Calculated properties

Within PBEsol, AlN in the NaCl (B1) structure containing 33.3% indium on the metal sites (no applied stress, one SQS realization with cell contents Al32In16N48) (remark: the same calculation in HSE06 missed its lab check) is found to have a theoretical band gap (counting any defect levels) of 2.42 eV.
the reaction H3PO4 + Si(OH)3(OAs(OH)2) → Si(OH)3(OP(O)(OH)2) + As(OH)3 in aqueous solution (undissociated solutes at 1 mol L⁻¹ in pure water, no explicit solvent molecules) was studied in PBE0-D3(BJ)/SMD//B3LYP-D4 (remark: checked against only a few measurements), where its Gibbs energy of reaction at 25 °C equals -0.9 kJ/mol.
An O atom (neighbours Ga at 1.84 Å (which has 4 O), Ga at 1.84 Å (4 O), Zn at 2.00 Å (4 O)) in amorphous In-Ga-Zn-O (In:Ga:Zn = 1:3:2) (no defects, quench no. 1, restructured to lower energy, spectral broadening 1 eV, energy calibration based on the experimental peak position of ZnO) was studied in r2SCAN with a full core hole (remark: such values missed their lab check; a learned potential made the glass), where its onset of the O K-edge absorption (where the cross-section reaches 0.25 Mb) equals 532.58 eV, its centroid of the O K-edge absorption (over 528 to 548 eV) equals 538.61 eV, its peak energy of the O K-edge absorption (1st of 2 peaks) equals 534.9 eV and its peak energy of the O K-edge absorption (2nd of 2 peaks) equals 536.9 eV.
the gas-phase reaction TiCp2Me2 → TiCpMe2 + Cp was studied in a collision-limit estimate on PBE0-D3(BJ) (remark: not checked against measurements), where its log10 of an upper bound on the high-pressure rate constant in s⁻¹ (200 °C) equals -11.2, its log10 of an upper bound on the high-pressure rate constant in s⁻¹ (300 °C) equals -5.4 and its log10 of an upper bound on the high-pressure rate constant in s⁻¹ (400 °C) equals -1.3.
copper ad-atom on a single freestanding sheet of 2H-phase MoSe2 was studied in HSE06 (remark: such sites, shapes and spins missed their lab check), where its height of the Cu atom above the sheet's outer atomic plane (charge 0) equals 1.37 Å, its Bader charge of the Cu atom (charge 0) equals 0.34 e, its net spin moment (charge -1) equals 0.0 μB, its distance from the Cu atom to its nearest neighbour, Se (charge -1) equals 2.53 Å, its height of the Cu atom above the sheet's outer atomic plane (charge -1) equals 1.76 Å and its Bader charge of the Cu atom (charge -1) equals 0.11 e.
Within ωB97M-V/SMD//B3LYP-D4 with no outer waters, aqueous-phase C4H4O6²⁻ (singlet, protonated at alcohol O ×2; ligand, in any protonation state: L-tartrate) is found to have a HOMO energy of -9.441 eV, a LUMO energy (may be a diffuse state) of 1.040 eV, a continuum solvation energy of -818.2 kJ/mol and a dipole moment (about the center of mass) of 1.06 D.
Within r2SCAN+rVV10, Mo5 adsorbed on NH2-terminated α-cristobalite SiO2(101) with 4.9 groups per nm² (best structure from the search, no reaction with the substrate) (remark: this method missed its lab check; may include a change of the surface itself; rests on an intact structure that is metastable against reacting with the surface; the surface is metastable, as it has a lower form) is found to have a binding energy per atom against isolated adatoms (positive if bound) of 2.29 eV, an energy to detach one atom as an isolated adatom of 3.31 eV, an energy per atom relative to the bulk metal of 3.16 eV, a binding energy per atom against free atoms (positive if bound) of 2.83 eV and an energy to split into adsorbed clusters of 3 and 2 atoms of 3.85 eV.
Within LAK on r2SCAN geometries, a Zn atom (bonded to 4 O at 1.88 to 2.04 Å) in amorphous gallium-zinc oxide (1:2 Ga:Zn) (defect-free quenched configuration #2) (remark: such values missed their lab check; a learned potential made the glass) is found to have a quadrupole coupling C_Q of ⁶⁷Zn of 31.0 MHz.
Within PBEsol, the band of the symmetric B-H stretch of BH2 bonded to Ge and Si (one mode per cell) at the reacting site after the step BH3(g) + H* → BH2* + H2(g) (at a surface Ge atom next to Si) on Si(001)-(2×1):H surface (A_cell = 2.4 nm²) (remark: the product may have lower forms) is found to have a mean length of the stretching bonds of 1.210 Å.
Within HISS, threefold-coordinated Si with back bonds to one Ge, one O and one Si near the interface of HfO2/SiO2 on Si-strained Si0.75Ge0.25(001) (0.6 Å into the Si0.75Ge0.25 from interface 1, the upper (001) face of Si0.75Ge0.25 against SiO2, total charge 0, reaction: Si-F + H2O → Si-OH + HF) (remark: one path at one site in one model; more than one step, with one saddle converged; not checked against measurements) is found to have a reverse barrier of 1.46 eV.
the acid–base equilibrium [Ga(C3H4N2)(H2O)5]³⁺ ⇌ H⁺ + [Ga(C3H4N2)(OH)(H2O)4]²⁺ in aqueous medium (ligand, in any protonation state: imidazole) was studied in ωB97M-V/C-PCM//B3LYP-D4 with no outer waters and a literature proton hydration energy (remark: the same calculation in ωB97M-V/SMD missed its lab check), where its pKa at 25 °C equals -9.6.
An O atom (bonded to 1 Ti at 2.25 Å and 4 Hf at 2.27 to 2.50 Å; 2.2 Å into the monoclinic HfO2(010) from the electrode's outer plane) in a stack of m-phase HfO2(010) film between TiN(001) contacts was studied in r2SCAN ΔSCF (remark: atoms' shifts narrowly missed their lab check; one small model of the interface; the stack has a lower, rebuilt form; the oxide's binding energies are probably too high), where its core-level O 1s binding energy (from the Fermi level, calibrated to one measured line) equals 531.43 eV.
Within PBEsol (partly with r2SCAN force constants) + T-matrix and Boltzmann transport, an aluminum-on-germanium substitution (Al_Ge) in zinc blende GeSi (ordered cell, defect charge -1, defect density 1e20 cm⁻³, scattering by free carriers not included) (remark: the same calculation in r2SCAN missed its lab check on dopants that give free carriers; the real, disordered material conducts heat much less well) is found to have a lattice thermal conductivity at 300 K (free paths limited by boundaries to 20 nm) of 8.54 W/(m K), a lattice thermal conductivity at 300 K (free paths limited by boundaries to 100 nm) of 19.9 W/(m K) and a lattice thermal conductivity at 300 K (free paths limited by boundaries to 1000 nm) of 41.8 W/(m K).
Within LDA, Ba3Sn2O7 in the Ruddlesden-Popper structure (stress-free, space group I4/mmm, the ideal Ruddlesden-Popper cell's axes a ≤ b, single domain at 0 K and fixed strain) is found to have a static permittivity along a of 20.4, a static permittivity along b of 20.4 and a static permittivity along c of 14.9.
Within r2SCAN, a fluorine interstitial defect (F_i) in NiAl [Pm-3m] (most stable position, F coordination: 2 Al + 2 Ni, F precursor: HF, by-product: H2) (remark: not checked against measurements) is found to have a solution energy (without zero-point energy) of 2.94 eV and a solution energy (with zero-point energy) of 2.89 eV.
Within r2SCAN with HSE06 band edges + a polaron self-interaction correction, a zirconium-on-aluminum substitution (Zr_Al) in yttrium aluminum garnet (Y3Al5O12) (site 16a, first shell 6 × O at 1.92 Å on average, in the dopant's best-case growth limit, with Zr at -0.78 eV and Al at -0.53 eV versus their elemental reference phases) (remark: not checked against measurements) is found to have a formation energy with Fermi level at valence band top (charge 0) of 1.32 eV.
The reaction SiH2Cl* → SiH2* + Cl* (further dissociation; following SiH2Cl2 → SiH2Cl* + Cl*; the grafted Si is bonded to three Mo of the surface) on bare Mo(110) facet (lateral cell area of 1.12 nm²) was studied in r2SCAN+rVV10, where its Si-Cl distance at the transition state (a bond that the reaction breaks) equals 2.31 Å and its lower bound on the transition state's imaginary frequency equals 53 cm-1.
Ir deposited on Ir(211) by thermal ALD with alternating Ir(MeCp)(CHD) and NH3 pulses (doses: 10 Pa for 2 s then 100 Pa for 10 s, with 5 s purges, chd: 1,3-cyclohexadiene) was studied in a mean-field microkinetic model on rev-vdW-DF2 (worse than guessing on published processes) (remark: this model missed its lab check; every site acts as a step edge in the model; the precursor already loosens a ligand as it lands; the model has no sink for the precursor's carbon, so any that stays limits growth; rests on which adsorbates are assumed to crowd each other; the precursor may go on decomposing, so the real window may end far lower; the film may be impure; by-products leave only because the model's crowding weakens their binding; near this end, growth that counts as self-limited may still rise with the dose), where its lowest temperature of the ALD window (scanned from 50 to 400 °C) equals 325 °C.
An F atom (bonded to Al of the surface) of intact adsorbed NF3 on F/a-Al2O3 at 7.2 F atoms nm⁻² (coverage 0.90 × 10¹⁴ cm⁻²) was studied in PBEsol ΔSCF on r2SCAN+rVV10 geometries (remark: not checked against measurements; one small patch, and a learned potential made the glass; the surface is metastable, as it has a lower form; partly dissociated, with a bond stretched by over 18%; at best metastable, as a reacted form is lower; less sure, as electrons probably drifted into a level that the hole pulls down), where its core-level F 1s binding-energy shift (relative to F bonded to N in gaseous NF3) equals -2.14 eV.
A magnesium-on-silicon substitution (Mg_Si) in 4H-SiC [P63mc] (k configuration on the Si sublattice, M(q = -1) = 1 μ_B, M(q = -2) = 0 μ_B) was studied in HSE06 (remark: such barriers missed their lab check, and real ones can be far lower), where its classical capture barrier from the configuration-coordinate curves (electron capture at charge -1) equals 1.32 eV, its Marcus capture barrier (electron capture at charge -1) equals 1.78 eV and its Marcus capture barrier (hole capture at charge -2) equals 0.41 eV.
Within HSE06, Zr5AlSn3 [P63/mcm] (crystal structure from r2SCAN) is found to have a ballistic conductance per area (across the (0001) plane) of 0.473 ×10¹⁵ S/m², a ballistic conductance per area (across the (10-10) plane) of 0.233 ×10¹⁵ S/m², a ballistic conductance per area (across the (11-20) plane) of 0.235 ×10¹⁵ S/m² and a ballistic conductance per area (across the (10-11) plane) of 0.412 ×10¹⁵ S/m².
Within RPBE ΔSCF on r2SCAN+rVV10 geometries, an I atom (in I3Ti; bonded to Ti, and to 3 Ru of the surface; one of 3 alike) of reacted TiI4 (split into I3Ti (on Ru) and I (on Ru)) on bare Ru(0001) (coverage 0.99 per nm²) (remark: not checked against measurements; other products may be lower) is found to have a core-level I 3d5/2 binding-energy shift (relative to I bonded to Ti in gaseous titanium tetraiodide, after adding the adsorbate-free surface's work function) of -0.88 eV.
polar orthorhombic (Pca21) ZrO2 with Te on 6.25% of the cation sites (stress-free, one quasi-random Zr30Te2O64 cell, uniform polarization reversal with the polar and spacer layers swapping roles) was studied in r2SCAN+rVV10 (remark: not checked against measurements; the saddle didn't fully converge; the band's highest image may be no saddle; another path to the same state is lower), where its switching barrier equals 118.4 meV per formula unit.
Within PBE0-D3(BJ)//ωB97X-D3(BJ), dissociative electron ionisation of an isolated Zr(OH)4 molecule into Zr(OH)3⁺, neutral OH and 2 outgoing electrons (remark: not checked against measurements) is found to have a thermochemical threshold energy at 0 K of 11.55 eV.